First-principles data

| formula | symmetry | functional | average electron effective mass [m₀] |
|---|---|---|---|
| trigonal AlSbSiS | P3m1, #156 | r2SCAN+D3(BJ) | 0.48 |